[r2SCAN+D3(BJ)] Al2Te2ClBr (Cm): lattice constant a = 15.09 Å, lattice constant b = 4.057 Å, lattice constant c = 6.306 Å
[M06-HF] O1-NiO2 (P-3m1): calculated widest gap near the Fermi level = 9.067 eV, calculated gap between filled and empty levels = 9.067 eV